DFT results

compound & symmetry & theory & DOS at E$_{F}$ [per eV per atom] \\
\hline
AgCaInMg & F$\bar{4}$3m & DFT (r2SCAN) & 0.48 \\
Bi$_{2}$Ga$_{2}$Y$_{5}$ & Cmce & r2SCAN+rVV10 & 0.26 \\
NpS$_{4}$Tl$_{5}$ & C2/m & r2SCAN+rVV10 & 0.19 \\
NbNi3Pt4 & I4/mmm & DFT (r2SCAN) & 0.69 \\
Ni4Pt4Cu & I4/mmm & DFT (r2SCAN) & 0.94 \\
CrMn2InN & P4/mmm & DFT (r2SCAN) & 0.47 \\
LaMg$_{2}$Sr & Fm$\bar{3}$m & DFT (r2SCAN) & 0.91 \\
YPdB4 & I4/mmm & DFT (r2SCAN) & 0.22 \\
caesium graphite & P6/mmm & DFT (r2SCAN) & 0.21 \\
elemental antimony & Cmce & r2SCAN+rVV10 & 0.085 \\
TbCd3 & P63/mmc & DFT (r2SCAN) & 0.46 \\
CaRh$_{4}$Sb$_{3}$Sr$_{2}$ & P$\bar{4}$m2 & DFT (r2SCAN) & 0.65 \\
Au$_{5}$Cu$_{6}$In & Cmmm & DFT (r2SCAN) & 0.29 \\
BiPr$_{2}$ & I4/mmm & r2SCAN+rVV10 & 0.80 \\
CuPd$_{4}$Te & Cmcm & DFT (r2SCAN) & 0.62 \\
La3Rh2Si3 & Cmcm & DFT (r2SCAN) & 0.64 \\